Simulation summary

- Al4Ga3AgCa2 [P-4m2]: DFT (r2SCAN) principal component of the electric field gradient at the calcium site -0.83 ×10²¹ V/m², calcium electric field gradient (EFG) asymmetry parameter 0.95, Ca quadrupolar coupling constant C_Q (absolute value) 0.821 MHz, highest pure quadrupole resonance frequency of calcium 0.159 MHz, principal component of the electric field gradient at the silver site -6.26 ×10²¹ V/m², silver electric field gradient (EFG) asymmetry parameter 0.00
- HfSnMoO6 [P42nm]: DFT (r2SCAN) principal component of the electric field gradient at the hafnium site 17.6 ×10²¹ V/m², hafnium electric field gradient (EFG) asymmetry parameter 0.06, Hf quadrupolar coupling constant C_Q (absolute value) 1438 MHz, highest pure quadrupole resonance frequency of hafnium 308 MHz, principal component of the electric field gradient at the tin site 5.54 ×10²¹ V/m², tin electric field gradient (EFG) asymmetry parameter 0.09
- GaCuRh2 [P4/mmm]: DFT (r2SCAN) principal component of the electric field gradient at the gallium site 1.69 ×10²¹ V/m², gallium electric field gradient (EFG) asymmetry parameter 0.00, Ga quadrupolar coupling constant C_Q (absolute value) 6.99 MHz, highest pure quadrupole resonance frequency of gallium 3.50 MHz
- NiFe3Si [P2_13]: DFT (r2SCAN) principal component of the electric field gradient at the iron site 3.19 ×10²¹ V/m², iron electric field gradient (EFG) asymmetry parameter 0.38, principal component of the electric field gradient at the nickel site -2.11 ×10²¹ V/m², nickel electric field gradient (EFG) asymmetry parameter 0.00, Ni quadrupolar coupling constant C_Q (absolute value) 8.26 MHz, highest pure quadrupole resonance frequency of nickel 4.13 MHz
- Sr2MgPt3As4 [P-4m2]: DFT (r2SCAN) principal component of the electric field gradient at the strontium site -1.12 ×10²¹ V/m², strontium electric field gradient (EFG) asymmetry parameter 0.91, Sr quadrupolar coupling constant C_Q (absolute value) 8.28 MHz, highest pure quadrupole resonance frequency of strontium 1.28 MHz, principal component of the electric field gradient at the magnesium site -0.06 ×10²¹ V/m², magnesium electric field gradient (EFG) asymmetry parameter 0.00
- Sc4NCl6 [Pbam]: DFT (r2SCAN) principal component of the electric field gradient at the nitrogen site 0.69 ×10²¹ V/m², nitrogen electric field gradient (EFG) asymmetry parameter 0.82, N quadrupolar coupling constant C_Q (absolute value) 0.339 MHz, highest pure quadrupole resonance frequency of nitrogen 0.324 MHz
- Sn2Ti2ZnO7 [C2/c]: r2SCAN+rVV10 principal component of the electric field gradient at the zinc site 3.10 ×10²¹ V/m², zinc electric field gradient (EFG) asymmetry parameter 0.23, Zn quadrupolar coupling constant C_Q (absolute value) 9.14 MHz, highest pure quadrupole resonance frequency of zinc 2.71 MHz, principal component of the electric field gradient at the titanium site 4.84 ×10²¹ V/m², titanium electric field gradient (EFG) asymmetry parameter 0.32
- Ba2Bi3 [Immm]: r2SCAN+rVV10 principal component of the electric field gradient at the barium site 3.01 ×10²¹ V/m², barium electric field gradient (EFG) asymmetry parameter 0.23, Ba quadrupolar coupling constant C_Q (absolute value) 17.2 MHz, highest pure quadrupole resonance frequency of barium 8.68 MHz
- InZn7La2 [P-4m2]: DFT (r2SCAN) principal component of the electric field gradient at the lanthanum site 6.63 ×10²¹ V/m², lanthanum electric field gradient (EFG) asymmetry parameter 0.21, La quadrupolar coupling constant C_Q (absolute value) 33.0 MHz, highest pure quadrupole resonance frequency of lanthanum 7.05 MHz, principal component of the electric field gradient at the indium site -9.17 ×10²¹ V/m², indium electric field gradient (EFG) asymmetry parameter 0.00
- SnBa5Cl5 [C2/m]: r2SCAN+rVV10 principal component of the electric field gradient at the tin site 5.34 ×10²¹ V/m², tin electric field gradient (EFG) asymmetry parameter 0.98
- ZnMgBa [P-62m]: DFT (r2SCAN) principal component of the electric field gradient at the magnesium site -0.34 ×10²¹ V/m², magnesium electric field gradient (EFG) asymmetry parameter 0.38, Mg quadrupolar coupling constant C_Q (absolute value) 1.64 MHz, highest pure quadrupole resonance frequency of magnesium 0.478 MHz
- ZnPtIrSc [Pmmm]: DFT (r2SCAN) principal component of the electric field gradient at the scandium site -1.86 ×10²¹ V/m², scandium electric field gradient (EFG) asymmetry parameter 0.90, Sc quadrupolar coupling constant C_Q (absolute value) 9.89 MHz, highest pure quadrupole resonance frequency of scandium 1.93 MHz, principal component of the electric field gradient at the zinc site 1.52 ×10²¹ V/m², zinc electric field gradient (EFG) asymmetry parameter 0.06
- Cu4PdY [F-43m]: DFT (r2SCAN) principal component of the electric field gradient at the yttrium site 0.00 ×10²¹ V/m², principal component of the electric field gradient at the palladium site 0.00 ×10²¹ V/m², principal component of the electric field gradient at the copper site -3.01 ×10²¹ V/m², copper electric field gradient (EFG) asymmetry parameter 0.00, Cu quadrupolar coupling constant C_Q (absolute value) 16.0 MHz, highest pure quadrupole resonance frequency of copper 8.02 MHz
- La3BiTe2 [P-3m1]: r2SCAN+rVV10 principal component of the electric field gradient at the bismuth site 2.92 ×10²¹ V/m², bismuth electric field gradient (EFG) asymmetry parameter 0.00, Bi quadrupolar coupling constant C_Q (absolute value) 29.8 MHz, highest pure quadrupole resonance frequency of bismuth 4.97 MHz, principal component of the electric field gradient at the tellurium site -1.12 ×10²¹ V/m², tellurium electric field gradient (EFG) asymmetry parameter 0.00
- CaY2CBi [P4/mmm]: DFT (r2SCAN) principal component of the electric field gradient at the calcium site -9.03 ×10²¹ V/m², calcium electric field gradient (EFG) asymmetry parameter 0.00, Ca quadrupolar coupling constant C_Q (absolute value) 8.91 MHz, highest pure quadrupole resonance frequency of calcium 1.91 MHz, principal component of the electric field gradient at the yttrium site -27.8 ×10²¹ V/m², yttrium electric field gradient (EFG) asymmetry parameter 0.09
- MnCo8S8 [Fm-3m]: DFT (r2SCAN) principal component of the electric field gradient at the cobalt site -3.57 ×10²¹ V/m², cobalt electric field gradient (EFG) asymmetry parameter 0.54, Co quadrupolar coupling constant C_Q (absolute value) 36.2 MHz, highest pure quadrupole resonance frequency of cobalt 7.53 MHz, principal component of the electric field gradient at the manganese site -0.17 ×10²¹ V/m², manganese electric field gradient (EFG) asymmetry parameter 0.00